First-principles data

rhombohedral AgLaO<sub>2</sub> (R-3m, no. 166) was studied in DFT (r2SCAN), where its average Bader charge of Ag equals 0.44 e, its average Bader charge of La equals 2.13 e and its average Bader charge of O equals -1.29 e. Within DFT (r2SCAN), triclinic Mg<sub>2</sub>La<sub>13</sub> (P-1, no. 2) is found to have an average Bader charge of La of 0.11 e and an average Bader charge of Mg of -0.72 e.